First-principles data

Calculations on a Zn vacancy adjacent to Ga on the Zn site (VZn–GaZn) in IGZO (P2/m, monoclinic) (Ga and Zn ordered in rows, charge 0, spin 1/2, about Cs symmetry, nucleus: In with 6 O at 2.14 to 2.22 Å, 3.98 Å from the atom with the most spin) with HSE (remark: this charge is never the stable one; the isotropic part lacks core polarization) yield a ¹¹⁵In isotropic hyperfine constant of -13.6 MHz and an axial component of the ¹¹⁵In hyperfine tensor, (A∥ − a_iso)/2 of -0.24 MHz. With HSE, we obtain for Ca replacing In (CaIn) in cubic indium(III) oxide (charge 0, spin 1/2, on the In site with 6 O at a mean 2.18 Å, about C1 symmetry, nucleus: In with 6 O at 2.12 to 2.24 Å, 2.23 Å from the atom with the most spin) (remark: a lower, rearranged state exists; the isotropic part lacks core polarization) a ¹¹⁵In isotropic hyperfine constant of -69.8 MHz and an axial component of the ¹¹⁵In hyperfine tensor, (A∥ − a_iso)/2 of -2.83 MHz. With r²SCAN on HSE06 geometries, we obtain for an In vacancy (VIn) in zinc-blende indium phosphide (F-43m, cubic) (charge -2, spin 1/2, about C3v symmetry, nucleus: In with 4 P at 2.53 to 2.60 Å, 6.37 Å from the atom with the most spin, mean of 3 alike) (remark: the isotropic part lacks core polarization; in a test radical the isotropic part was over 25% off the all-electron value) a ¹¹⁵In isotropic hyperfine constant of 30.8 MHz and an axial component of the ¹¹⁵In hyperfine tensor, (A∥ − a_iso)/2 of 3.69 MHz. Calculations on In replacing Hf (InHf) in baddeleyite-type hafnia (charge +1, spin 1, about C1 symmetry, nucleus: In with 7 O at 2.08 to 2.50 Å, part of the defect, 2.21 Å from the atom with the most spin) with PBEsol on HSE06 geometries (remark: a lower, rearranged state exists; the isotropic part lacks core polarization) yield a ¹¹⁵In isotropic hyperfine constant of -76.6 MHz and an axial component of the ¹¹⁵In hyperfine tensor, (A∥ − a_iso)/2 of 1.54 MHz.